{"compound": "ZrIrSn", "space_group": "F-43m", "method": "DFT-r2SCAN", "energy above competing phases [meV/atom]": 14}
{"compound": "MnNiBe2", "space_group": "P4/mmm", "method": "r2SCAN+rVV10", "energy above competing phases [meV/atom]": 46, "states at Fermi level [per eV per atom]": 0.35}
{"compound": "CsNbI4Cl2", "space_group": "C2", "method": "HSEsol", "energy above competing phases [meV/atom]": 25}
{"compound": "MgPuO2(OH)4·2H2O", "space_group": "P1", "method": "r2SCAN+rVV10", "energy above competing phases [meV/atom]": 37}
{"compound": "SrZrSiO5", "space_group": "C2/c", "method": "r2SCAN+rVV10", "energy above competing phases [meV/atom]": 19}
{"compound": "SbAs3TeS5", "space_group": "P2_1", "method": "r2SCAN+D4", "energy above competing phases [meV/atom]": 31}
{"compound": "Dy2CoCrO6", "space_group": "P2_1/c", "method": "DFT-r2SCAN", "energy above competing phases [meV/atom]": 0}
{"compound": "LiBaI3", "space_group": "P21/m", "method": "DFT-r2SCAN", "energy above competing phases [meV/atom]": 26}
{"compound": "Ba2PbSnO6", "space_group": "Fm-3m", "method": "DFT-r2SCAN", "energy above competing phases [meV/atom]": 12}
{"compound": "Pd5Cl14", "space_group": "C2/m", "method": "r2SCAN+rVV10", "energy above competing phases [meV/atom]": 54, "cohesive energy [eV/atom]": 2.75}
{"compound": "Ag2LaLuS4", "space_group": "Pc", "method": "DFT-r2SCAN", "energy above competing phases [meV/atom]": 32}
{"compound": "HoPt2Ge2", "space_group": "P2_1/c", "method": "DFT-PBE", "energy above competing phases [meV/atom]": 9}